DFT-HSE06 run on V_O + 2 H near the a-ZrO2/a-SiO2 interface, 0.3 Å into the amorphous ZrO2 from interface 1 (remark: one site in one model; not checked against measurements) finished: binding energy (positive if bound) relative to 2 separate atoms of interstitial H 4.0 Å into the amorphous SiO2 (Fermi level at the CBM of amorphous ZrO2) = 1.44 eV